Calculated properties

We ran DFT (PBEsol) on substitutional Se on the S site (Se_S) (8-fold site) in tetragonal KCu4S3 (#123) (substituted fraction x = 1/12) and found that its substitution energy E_sub is 0.24 eV. We ran RPBE on substitutional Cu on the Cd site (Cu_Cd) in zinc-blende cadmium telluride (#216) (substituted fraction x = 1/16) (remark: doubtful: it includes the strain energy of another functional's geometry) and found that its substitution energy E_sub is 1.60 eV. When substitutional Cl on the O site (Cl_O) (next to 1 Si and 2 Ti) in orthorhombic titanium orthosilicate (TiSiO4) (#65) (substituted fraction x = 1/16) is calculated with MACE-MPA-0 (machine-learned potential), the substitution energy E_sub is 4.25 eV. We ran DFT (PBEsol) on substitutional Ge on the Si site (Ge_Si) in tetragonal Cu2HgSiSe4 (#82) (substituted fraction x = 1/4) and found that its substitution energy E_sub is 0.32 eV.